DFT results

With HSE06, we obtain for the SnMn (101̄0) surface (space group P6/mmm, #191) (12.3 Å film) a N(E) within ~0.2 eV of E_F of 0.391 states/eV per atom, a spin polarization near E_F of -25.29 % and a maximum local spin moment of 4.175 μ_B.
With PBEsol+DMFT, we obtain for the IrRu (001) surface (space group Pmma, #51) (9.4 Å film) a highest long-lived on-site d-electron moment in the paramagnetic (PM) phase of 0.271 μ_B, a max. d-shell μ_inst of 1.616 μ_B and a quasiparticle mass enhancement 1/Z of 1.163.